Simulation summary

## elemental silicon-I, Pt–C complex (Pt_Si–C_i), net spin 1 μB at charge +1 and 0 μB at charge 0, in a metastable form at charge 0
r2SCAN results
remark: the same atoms are lower as another defect; a lower electronic state was found; such values missed their lab check
free-to-bound emission linewidth at 0 K (electron capture in charge state +1): 0.09 eV
emission FWHM at 0 K for hole capture in charge state 0: 0.10 eV

## polar orthorhombic (Pca21) ZrO2 with La on 3.12% of the cation sites and H on 1.56% of the anion sites, stress-free, one quasi-random Zr31LaO63H cell
LDA results
remark: not checked against measurements
arithmetic mean of the Voigt and Reuss bulk moduli: 218 GPa
shear modulus G (VRH): 106 GPa

## transition state for aqueous cleavage of the Mo-O bond in the MoO2(OH)-OMoO2OH cluster model of MoO3 by OH⁻, 6 further explicit waters, etchant at 1 mol/L, hydrolysis; at this point: Mo-O breaks
ωB97M-V/SMD//B3LYP-D4 results
Mo(central)–O(leaving) Wiberg index: 0.07
IAO partial charge of the central Mo: 1.89 e
charge of the departing O atom in the intrinsic atomic orbital basis: -0.80 e

## aqueous GeH2(SiH3)-SiH3 + F⁻ reaction (Ge–Si cleavage, SiGe cluster model), 6 further explicit waters, etchant at 1 mol/L, direct path with no adduct
LC-ωPBE-D3(BJ)/SMD//B3LYP-D4 results
remark: this method missed its lab check; the change with temperature is unreliable; rough, as its top isn't a saddle; ωB97M-V's barriers for Ge and SiGe are far above those from measured etch rates
log₁₀(k_TST/s⁻¹) per bond (80 °C, [etchant] = 1 M): -14.7

## gaseous SnHI2, name: hydridodiiodotin
G0W0@ωB97X-D3(BJ)//ωB97X-D3(BJ) results
remark: not checked against measurements
electron binding energy of occupied level 7, numbered downward from the highest with degenerate levels taken together: 11.7 eV
electron binding energy of occupied level 8, numbered downward from the highest with degenerate levels taken together: 12.3 eV
electron binding energy of occupied level 9, numbered downward from the highest with degenerate levels taken together: 15.7 eV
electron binding energy of occupied level 10, numbered downward from the highest with degenerate levels taken together: 16.3 eV
electron binding energy of occupied level 11, numbered downward from the highest with degenerate levels taken together: 21.0 eV
electron binding energy of occupied level 12, numbered downward from the highest with degenerate levels taken together: 21.5 eV

## cubic yttrium sesquioxide [Ia-3], Sb-on-Y substitution, on the Y site with 6 O neighbours at a mean 2.28 Å, net spin 0 μB at charge 0 and 1 μB at charge -1, in a metastable form at charge 0
HISS results
remark: one charge is never the lowest (negative U); the carrier changes its orbital on the way; one vibration describes it poorly; from an extrapolated curve; such barriers missed their lab check, and real ones can be far lower
Eb,n (classical, CC diagram, q = 0 before capture): 0.17 eV
Marcus barrier for conduction-band electron capture by the 0 charge state: 0.11 eV

## elementary step CHCHCHCHCCH* + * → CHCCHCHCHC* + H* on Cu(111)
RPBE//rev-vdW-DF2 results
ETS − EIS, with the adsorbed reactant as initial state: 0.34 eV

## amorphous Ga-Zn-O with Ga:Zn = 1:5, Ga atom (neighbours O at 1.82, 1.83, 1.87 and 1.90 Å; nearest metal Zn at 2.83 Å; 4.61 Å from the defect) at an O vacancy holding one H (charge 0; as H on metal; the missing O was bonded to 4 Zn; nearest metals Zn at 1.9 Å, Zn at 1.9 Å, Zn at 2.2 Å, Zn at 2.7 Å and Zn at 2.9 Å)
HSE06 on r²SCAN geometries results
remark: a learned potential made the glass; it may ionize in a larger cell; this form is never the stable one in HSE06
s-orbital spin population in the atom's PAW sphere: 0.002 electrons
p-orbital spin population in the atom's PAW sphere: 0.002 electrons
d spin density integrated over the atom's PAW sphere: 0.000 electrons

## a-InGaZnO (In:Ga:Zn = 2:1:3), In atom (with a share of the trapped electrons; neighbours O at 2.13, 2.29, 2.34, 2.56 and 2.57 Å; nearest metal Zn at 2.61 Å; 2.85 Å from the defect) at interstitial H (charge -1; as a hydroxyl; nearest metals Zn at 2.5 Å, Zn at 2.6 Å, Zn at 2.6 Å, Ga at 2.7 Å and In at 2.7 Å)
LAK on r²SCAN geometries results
remark: such values missed their lab check, which had only other elements; a learned potential made the glass; it may ionize in a larger cell; metals trap two of the electrons, and in HSE06 such forms are almost never as stable as charge +1
¹¹⁵In quadrupolar coupling constant C_Q: -328 MHz
EFG asymmetry parameter η: 0.39

## amorphous In-Zn oxide (In:Zn = 2:1), O atom (bonded to 3 In and 1 Zn; 2.85 Å from the defect) at an O vacancy (charge 0; the missing O was bonded to 3 In; nearest metals In at 1.6 Å, In at 2.0 Å, In at 2.1 Å, Zn at 3.6 Å and Zn at 3.6 Å)
r2SCAN results
remark: not checked against measurements; a learned potential made the glass; with the core hole its sign may differ
O 1s XPS binding energy shift (initial-state approximation) referenced to the mean of all O sites in the defect-free film: 0.01 eV
O 1s binding energy shift without final-state effects, relative to the same atom in the absence of the defect: 0.05 eV

## wurtzite BeO [P63mc], Er on Be's site, with the pure elements as reservoirs
rev-vdW-DF2 with HSE06 band edges results
remark: the guest's 4f shell is frozen; not checked against measurements
formation energy with the Fermi level at midgap: 4.03 eV
equilibrium charge state for a mid-gap Fermi level: 1 e

## zinc-blende InP [F-43m], In on P's site, net spin 2 μB at charge 0 and 1 μB at charge -1
DD-r²SCAN results
(0/-) level relative to the valence band maximum: 1.02 eV
(0/-) level's depth below the conduction band minimum: 0.46 eV

## rutile tin(IV) oxide [P4_2/mnm], Tc-on-Sn substitution, charge +2, spin 1/2, about D2h symmetry, nucleus: Sn with 6 O at 2.04 to 2.14 Å, 3.21 Å from the atom with the most spin, mean of 2 alike
HSE06 results
Voronoi atomic spin population ρ: 0.017 electrons
s-orbital spin population in the atom's PAW sphere: 0.013 electrons
p-orbital spin population in the atom's PAW sphere: 0.010 electrons
d-projected spin magnetization within the atom's PAW sphere: 0.004 electrons
f-orbital spin population in the atom's PAW sphere: 0.001 electrons

## SrO-terminated tetragonal SrTiO3 (001), originally clean, after adsorbing 9.9 HF per square nanometre, removal of one surface atom as H2O(g), 1.21 nm² cell
HSE06//r²SCAN+rVV10 results
remark: not checked against measurements; a rebuilt layer, which a real surface needn't reach; an upper bound
energy cost of removal at the easiest site found, with any ligands abstracted from the surface: 0.63 eV

## Ru2Al3 [I4/mmm], unsupported Ø 1.34 nm nanowire with [100] axial orientation, made, 32 atoms per repeat, as Al19Ru13, in a competing spin state with moments of up to 0.25 μB that sum to 0.54 μB
r2SCAN results
remark: magnetic here, unlike the bulk, perhaps spuriously; its moments gain little, and may vanish with more k-points
energy per 32-atom cell relative to the spin state with moments of up to 0.25 μB summing to 0.02 μB: 0.00 eV

## amorphous In-Zn-O with In:Zn = 1:2, O atom (bonded to 2 In and 2 Zn; 3.63 Å from the defect) at an O vacancy (charge +2; the missing O was bonded to 4 Zn; nearest metals Zn at 2.0 Å, Zn at 2.4 Å, Zn at 2.8 Å, Zn at 2.8 Å and Zn at 3.1 Å)
r2SCAN results
remark: such values missed their lab check; a learned potential made the glass; includes a lasting rearrangement of the glass
¹⁷O quadrupolar coupling constant C_Q: 1.25 MHz
EFG asymmetry parameter η: 0.44